Computed values

Q: What does PET-OMat-S (machine-learned potential) give for Li3SbTe4 (Pmm2)?
A: The volume is 33.0 Å^3/atom.

Q: What does revPBE give for HgCdMgS3 (P3m1)?
A: The volume is 26.0 Å^3/atom.